Computed values

formula & case & method & remark & log10 of the reaction probability per collision from the gas (300 °C, if the layer doesn't block it) \\
\hline
H$_2$O* → OH* + H* on Mo(110) already carrying 8.0 × 10¹⁴ O adatoms/cm² & surface cell area 1.12 nm² & harmonic transition-state theory on RPBE//rev-vdW-DF2 & the barrier may be too high, as the path starts above the reactants' lowest state; any barrier to entering the layer is left out & -7.9 \\
surface reaction BH$_3$* → BH$_2$* + H* over Ru(0001) in the presence of 2.5 adsorbed acac groups per nm² & 1.59 nm² cell, acac: acetylacetonate & harmonic transition-state theory on RPBE//rev-vdW-DF2 & any barrier to entering the layer is left out & 0.0 \\